DFT results

1. orthorhombic ScGe$_2$ (scandium digermanide) (Cmcm): HSE06 N(E) within ~0.2 eV of E$_F$ 0.332 states/eV per atom
2. tetragonal Co$_4$Si (I4/m), uniaxial strain ε = -1% along [001]: HSE06 N(E) within ~0.2 eV of E$_F$ 0.232 states/eV per atom, spin polarization near the Fermi level 16.13 %, maximum site-projected spin moment 1.821 Bohr magnetons, total energy per atom referenced to zero strain 0.440 meV atom⁻¹, longitudinal stress in uniaxial tension (+) or compression (−) -1.038 GPa
3. Ir2Si3 (P-3m1): HSE06 N(E) within ~0.2 eV of E$_F$ 0.182 states/eV per atom, shear modulus (VRH average) 61.32 GPa, aggregate Young's modulus Y (VRH) 169.0 GPa, C11 306.7 GPa, C12 216.4 GPa, C13 178.3 GPa
4. orthorhombic Mo$_2$VSi$_6$ (C222), with the lattice vectors of Ti$_2$VSi$_6$: LDA N(E) within ~0.2 eV of E$_F$ 0.326 states/eV per atom
5. Na2AgAuSe2 (P-6m2): PBEsol N(E) within ~0.2 eV of E$_F$ 0.039 states/eV per atom
6. tetragonal PtNi$_2$Si$_2$ (P4/mbm): PBEsol N(E) within ~0.2 eV of E$_F$ 0.168 states/eV per atom, shear modulus (VRH average) 62.94 GPa, aggregate Young's modulus Y (VRH) 172.1 GPa, C11 341.6 GPa, C12 170.9 GPa, C13 176.9 GPa
7. trigonal Nb$_4$CN (P-3m1): HSE06 N(E) within ~0.2 eV of E$_F$ 0.334 states/eV per atom, shear modulus (VRH average) 131.0 GPa, aggregate Young's modulus Y (VRH) 335.7 GPa, C11 459.2 GPa, C12 153.6 GPa, C13 154.8 GPa
8. orthorhombic V$_3$Ag (Cmmm): PBEsol N(E) within ~0.2 eV of E$_F$ 1.085 states/eV per atom, Fermi-surface average of v$_F$ 2.821 10⁵ m/s, shear modulus (VRH average) 49.31 GPa, aggregate Young's modulus Y (VRH) 135.2 GPa, direction-averaged Drude plasma frequency 4.986 eV, bulk resistivity × MFP, directional mean 7.721 10⁻¹⁶ Ω m²
9. GeSe2 (P63mc), -4.5% biaxial strain in the (0001) plane, other dimensions held: r2SCAN N(E) within ~0.2 eV of E$_F$ 0.209 states/eV per atom
10. hexagonal W$_3$NbC$_4$ (P-6m2): WC N(E) within ~0.2 eV of E$_F$ 0.317 states/eV per atom
11. tetragonal MgLaCu (P4/nmm): optB88-vdW N(E) within ~0.2 eV of E$_F$ 0.799 states/eV per atom
12. trigonal CoNiW$_2$Sb$_4$ (P-3m1): PBEsol N(E) within ~0.2 eV of E$_F$ 0.468 states/eV per atom, shear modulus (VRH average) 74.89 GPa, aggregate Young's modulus Y (VRH) 193.2 GPa, C11 210.1 GPa, C12 103.8 GPa, C13 129.1 GPa
13. cubic ScAgZnAl (F-43m): LDA N(E) within ~0.2 eV of E$_F$ 0.293 states/eV per atom, Fermi-surface average of v$_F$ 8.046 10⁵ m/s
14. tetragonal Ti$_2$Ag (I4/mmm): PBEsol N(E) within ~0.2 eV of E$_F$ 0.720 states/eV per atom, Fermi-surface average of v$_F$ 3.319 10⁵ m/s
15. BaAg2Ge2 (I4/mmm): PBEsol N(E) within ~0.2 eV of E$_F$ 0.355 states/eV per atom, direction-averaged Drude plasma frequency 5.272 eV, unscreened plasma energy in the basal plane 4.694 eV, c-axis unscreened plasma energy 6.269 eV, bulk resistivity × MFP, directional mean 14.76 10⁻¹⁶ Ω m², (ρλ)_ab 17.64 10⁻¹⁶ Ω m²
16. ScNbMoGa (P4mm): HSE06 N(E) within ~0.2 eV of E$_F$ 0.518 states/eV per atom, Fermi-surface average of v$_F$ 4.117 10⁵ m/s
17. Sc2RuCo (P4/mmm): PBEsol N(E) within ~0.2 eV of E$_F$ 0.622 states/eV per atom, Fermi-surface average of v$_F$ 4.009 10⁵ m/s, shear modulus (VRH average) 65.39 GPa, aggregate Young's modulus Y (VRH) 170.2 GPa, C11 258.8 GPa, C12 86.29 GPa
18. TaZn2Sb (I-4m2): PBEsol+SOC N(E) within ~0.2 eV of E$_F$ 0.190 states/eV per atom, Fermi-surface average of v$_F$ 3.572 10⁵ m/s
19. Zn3CoN (P4/mmm): LDA (VWN) N(E) within ~0.2 eV of E$_F$ 0.448 states/eV per atom, spin polarization near the Fermi level -2.27 %, maximum site-projected spin moment 0.427 Bohr magnetons
20. tetragonal Sc$_2$ZrAlN (P4/mmm): MS2 N(E) within ~0.2 eV of E$_F$ 0.504 states/eV per atom
21. CaTiNiAs2 (I-4m2): LDA N(E) within ~0.2 eV of E$_F$ 0.255 states/eV per atom
22. Mg2NiAg3 (R-3m): r2SCAN N(E) within ~0.2 eV of E$_F$ 0.413 states/eV per atom
23. trigonal Nb$_2$WTiC$_4$ (P3m1): HSE06 N(E) within ~0.2 eV of E$_F$ 0.363 states/eV per atom
24. trigonal VWSe$_2$Te$_2$ (P3m1): r2SCAN+rVV10 N(E) within ~0.2 eV of E$_F$ 0.120 states/eV per atom, spin polarization near the Fermi level 9.45 %, maximum site-projected spin moment 1.124 Bohr magnetons